Computed values

gaseous MgCp(SiMe3)⁺ (doublet, cation of: (cyclopentadienyl)(trimethylsilyl)magnesium) was studied in ωB97X-D3(BJ), where its Mg–C distance (center to ligand) equals 2.250 angstrom, its d(Mg–Si) equals 2.786 angstrom and its Cp(centroid)–Mg–Si angle equals 179 degrees.